At the DFT (LDA) level, a neutral Se-site vacancy (4-fold site) in BaBiSe3 [P-1] (30-atom host supercell, chemical potentials taken from the elemental phases) (remark: doubtful: it includes the strain energy of another functional's geometry) shows a formation energy of 0.75 eV.
At the DFT-r2SCAN level, the (11-20) facet of LiMgH3 [R-3] (7.4 Å thick) shows an ionization potential of 5.58 eV.
At the DFT-r2SCAN level, MoCoNi [P3m1] (remark: doubtful: it includes the strain energy of another functional's geometry) shows a formation energy of 0.29 eV per atom.
According to r2SCAN+rVV10, the (110) surface of Pt2Ni3B2 [C2/m] (8.4 Å film) has a density of states within about 0.2 eV of the Fermi level of 0.584 states/eV per atom.